the aqueous conversion of [Ir(C6H5N3)(OH)(H2O)4]²⁺ (octahedral, singlet, ligand bound by 1 ring N, protonated at ring N) to [Ir(C6H4N3)(H2O)5]²⁺ (octahedral, singlet, ligand bound by 1 ring N) (balanced by liquid water; ligand, in any protonation state: benzotriazole) was studied in PBE0-D3(BJ)/SMD//B3LYP-D4 with no outer waters (remark: not checked against measurements), where its standard free energy change ΔG° at 25 °C equals 5.5 kJ/mol.

Within ωB97M-V/C-PCM//B3LYP-D4, the aqueous oxidation of the Si-C bond of Si(OH)2F-CH3 (a cluster model of a low-k organosilicate) by H2SO5 (3 further explicit waters, etchant at 1 mol/L, its parts already together, multistep oxidation) (remark: this method missed its lab check; probably too high, as this functional overestimates saddles with a long O-O bond) is found to have a Gibbs free energy barrier at 25 °C (largest rise from the reactants or any preceding minimum) of 140.8 kJ/mol and a log₁₀(k_TST/s⁻¹) per bond (25 °C, [preassociated etchant] = 1 M) of -11.9.

the vapor-phase conversion of Nb(CH3O)5 and CH3 into Nb(CH3O)4(HCHO) and CH4 by an abstraction mechanism was studied in ωB97X-D3(BJ), where its first product's Hirshfeld charge on niobium equals 1.00 e, its distance between the newly bonded C and H atoms in the second product equals 1.10 Å, its second-product Mayer bond order for the newly created C–H bond equals 1.00 and its Hirshfeld (stockholder) charge on the second product's C atom equals -0.17 e.

F on O's site in amorphous In-Zn oxide (In:Zn = 1:2) (at an O site originally bonded to Zn at 1.96 Å, Zn at 2.03 Å, In at 2.06 Å, In at 2.46 Å) was studied in HSE06 (remark: a learned potential made the glass; not checked against measurements; one site in one model; one of its charges may have a lower form), where its E_CBM - E(-1/+1) equals -0.91 eV.

Within HSE06 ΔSCF on r2SCAN+rVV10 geometries, a surface O atom (bonded to O and 3 La; 1.5 Å below the adsorbate-free surface's top heavy atom) beside reacted XeF2 (split into Xe (on La) and 2 × F (on La)) on bare hexagonal La2O3(0001) (coverage 0.83 per nm²) (remark: its lab check passed, but had no case like this; other products may be lower; a little less sure, as it converged slowly) is found to have an O 1s core-level binding energy (CLBE, from the surface's pre-adsorption vacuum level, aligned to one measured peak) of 536.17 eV.

substitutional Sb on the Ti site in amorphous Ti38B25N37 (site average) was studied in PBEsol on r2SCAN geometries (remark: not checked against measurements; a learned potential made the glass; some hops differ from the host atom's; sites were chosen for an easy hop of the host's atom), where its E_bind to an adjacent Ti vacancy (> 0 for attraction) equals 0.58 eV and its relative activation energy for vacancy hopping vs Ti (barrier difference less binding) equals -1.08 eV.

Within HSE06, the La-Ta pair (La_Zr–Ta_Hf) in HfO4Zr (space group Pc) (ordered alloy, ground-state structure in each charge state) (remark: the supercell may bias an open shell's anisotropy; not checked against measurements) is found to have a rate of change of the formation energy with equibiaxial tensile strain in (001), charge -1, Fermi level at the top of the valence band of -213 meV/% and a rate of change of formation energy with axial tensile strain, stress applied along [100] only, charge -1, electron chemical potential at the valence band maximum of -26 meV/%.

Within PBEsol on r2SCAN geometries, Ge dissolved in IrSi (space group Pnma) (element-rich limits at μi = μi(pure element) or where a vacancy formation energy reaches zero, other compounds neglected) (remark: not checked against measurements; a lower, disordered structure isn't counted; this route is in doubt) is found to have an equilibrium activation energy for diffusion by the interstitial mechanism, relative to its most stable site (Ir-rich limit) of 4.15 eV and an equilibrium activation energy for diffusion by the interstitial mechanism, relative to its most stable site (Si-rich limit) of 2.84 eV.

an extra Zn atom in amorphous MgSiO3 (Fermi level at mid-gap) was studied in DD-PBE0 on r2SCAN geometries (remark: not checked against measurements; a learned potential made the glass), where its preferred charge state equals 2 e.

Within HSE06-D3(BJ)//r2SCAN+rVV10, the ligand transfer F* + SiCl3(CH3) → Cl* + SiFCl2(CH3), which hands Cl to a top La atom (originally bonded to 9 F) on LaF3 (0001) surface (1.33 nm² slab cell) (remark: not checked against measurements; other bonds change too) is found to have an E_ads of the reactant prior to reaction (more negative = stronger binding) of -0.74 eV, an energy change of reaction, separated reactants to products after desorption of -0.66 eV, a reaction energy before product desorption, relative to the separated reactants of -1.43 eV and an energy change on desorption of the gaseous product of 0.77 eV.

Within DD-r2SCAN, a Nb dopant on a Ga site (Nb_Ga) in cubic GaP (μ_tot(q = 0) = 2 μB, μ_tot(q = -1) = 1 μB) (remark: the spin is unsure) is found to have an E(-1/0) - E_VBM of 2.20 eV and an E_CBM - E(-1/0) of 0.15 eV.

The C-vacancy pair (C_i–V_Si) in Si2Ti (space group Fddd) (a shortest, b intermediate, c longest) was studied in RPBE (remark: not checked against measurements), where its formation energy referenced to C substituting for Si equals -0.06 eV, its defect formation energy relative to the lowest-energy C site at the Ti-rich limit where a native defect becomes spontaneous equals 0.24 eV, its defect formation energy relative to the lowest-energy C site at the Si-rich limit where a native defect becomes spontaneous equals 2.01 eV and its formation energy relative to the most stable C site, at the midpoint of the chemical potential range equals 1.08 eV.

Within HSE06, a vanadium dopant on an In site in zinc blende AsIn (uncharged, 2 unpaired e⁻) is found to have a V–As interatomic distance (4 closest As neighbours) of 2.52 Å and a force constant k of the V–As stretch (4 nearest As atoms) of 5.6 eV/Å².

Within harmonic transition-state theory on r2SCAN+rVV10//rev-vdW-DF2, the reaction Al(C2H5)3Cl* + ZrCp2Cl* → Zr(C2H5)Cp2Cl* + Al(C2H5)2Cl* on Al-terminated D023-ZrAl3(110) (remark: the same calculation in rev-vdW-DF2 missed its lab check on barriers; the path's real top is probably higher; only an estimate, as no saddle converged) is found to have a log10 of the forward rate constant in s⁻¹ at 200 °C, per site at unit coverages of -0.5, a log10 of the forward rate constant in s⁻¹ at 300 °C, per site at unit coverages of 1.8, a log10 of the forward rate constant in s⁻¹ at 400 °C, per site at unit coverages of 3.5 and a log10 kb (s⁻¹ per site, unit coverages) at 300 °C of 1.8.

Within rev-vdW-DF2, the step in which adsorbed Al(CH3)2 and adsorbed NiCl2 react to give adsorbed Al(CH3)2Cl and adsorbed NiCl on Al-terminated NiAl(100) (remark: close to its periodic image, so may depend on the cell's size; further bonds break past the saddle) is found to have a length of the breaking Ni-Cl bond in the transition state of 3.26 Å, an Al-Cl bond length in the transition state (forming bond) of 4.01 Å, a modulus of the imaginary harmonic frequency of the transition structure on a rigid slab of 58 cm-1 and a ΔE_ZPE‡ for the forward reaction of -0.01 eV.

Within r2SCAN+rVV10, a surface N atom (bonded to 2 H, and to C of the adsorbate; accepting an H bond from N, donating an H bond to N; 1.8 Å above the adsorbate-free surface's top heavy atom) beside reacted CO2 (turned into CH2NO2 (with NH2 from the slab, on Al)) on AlN(0001) with NH3 adsorbed on a quarter of the first-layer Al atoms and NH2 on all the others (surface coverage 1.00 nm⁻²) (remark: the slab has an unscreened polarization field; other products may be lower) is found to have a minimum N–H bond length of 1.01 Å, a max. N-H bond distance of 1.04 Å, a substrate–adsorbate bond distance d(N–C) of 1.36 Å, a H···acceptor distance of the hydrogen bond accepted from N of 2.09 Å and a H···N hydrogen-bond length (as donor) of 1.81 Å.

2H-MoSe2 (space group P63/mmc) with Sb replacing 2.08% of the Se atoms (6.7×10²⁰ cm⁻³) (bulk layered material, ordered neutral dopants, lattice constants fixed at pristine r2SCAN+rVV10 values, SOC neglected) was studied in LAK on r2SCAN+rVV10 geometries (remark: the same calculation in HSE06 missed its lab check), where its calculated band-gap change ΔEg for jellium hole doping of the pure host to the same carrier concentration equals 0.002 eV.

CO adsorbed on Si/Ti-terminated Ti5Si3(0001) (slab cell with a surface area of 1.44 nm²) was studied in rev-vdW-DF2, where its Φ at 2.8 adsorbates per nm² equals 5.01 eV and its Φ at 4.2 adsorbates per nm² equals 5.26 eV.

A Hf atom (bonded to 6 O at 2.07 to 2.37 Å; 2.0 Å from the defect's centre; 4.2 Å into the monoclinic HfO2 from the interface) at an O vacancy (charge -2; 5.9 Å into the monoclinic HfO2 from the interface) in a stack of amorphous SiO2 with a monoclinic HfO2(001) overlayer was studied in r2SCAN ΔSCF on HSE06 geometries (remark: atoms' shifts narrowly missed their lab check; one small model of the interface; the frozen core made Hf's shifts 21% too large in test molecules), where its ΔBE (Hf 4f, same atom, with defect minus without) equals -2.21 eV.

An O atom (bonded to 1 In and 3 Zn; 3.51 Å from the defect) at interstitial H (charge +1; as a hydroxyl; nearest metals Zn at 2.4 Å, In at 2.5 Å, Zn at 2.5 Å, In at 2.9 Å and Zn at 3.1 Å) in amorphous ternary oxide containing indium and zinc in a mole ratio of 2 to 1 was studied in LAK on r2SCAN geometries (remark: such values missed their lab check; a learned potential made the glass; the sign means little, as η is near 1), where its ¹⁷O C_Q equals 1.67 MHz.

the gas-phase protolysis Si(CH3)2(OCH3)2 + CH3OH → Si(CH3)(OCH3)3 + CH4 was studied in transition-state theory with Eckart tunneling on CCSD(T)//ωB97X-D3(BJ) (remark: the same calculation in ωB97M-V missed its lab check on rates), where its log10 k_HPL at 100 °C (k in cm³/molecule/s) equals -38.8, its log10 k_HPL at 200 °C (k in cm³/molecule/s) equals -33.9, its log10 k_HPL at 300 °C (k in cm³/molecule/s) equals -30.6 and its log10 k_HPL at 400 °C (k in cm³/molecule/s) equals -28.2.

Within r2SCAN+rVV10, the etch step (*Si)2(*SiCl)SiCl + ClF(g) → (*Si)2SiClF + *SiCl2 (ClF breaking the Si-Si dimer bond) on Si(100)-(2×1):Cl with one Cl per dimer atom (A_cell = 1.18 nm²) is found to have a Si-F distance at the transition state (a bond that the reaction forms) of 4.66 Å, a Si-Cl distance at the transition state (a bond that the reaction forms) of 3.12 Å, a fluorine–chlorine separation in the transition state for the bond that breaks of 1.66 Å and a scissile Si–Si bond length in the transition-state geometry of 2.54 Å.

Within r2SCAN with HSE06 band edges, a Br dopant on an O site (Br_O) in cubic O3Sc2 (remark: such peaks were too low in GaN; this method missed its lab check on levels) is found to have a photoluminescence peak energy for radiative recombination of a valence-band hole with the defect in charge state 0 of 3.82 eV.

the surface reaction SiClN(CH3)2* → N(CH3)2* + SiCl* on the Si termination of HfSi(210) indexed with b < c < a was studied in optB88-vdW//rev-vdW-DF2 (remark: the same calculation in rev-vdW-DF2 missed its lab check), where its activation energy from the adsorbed reactant equals 0.85 eV.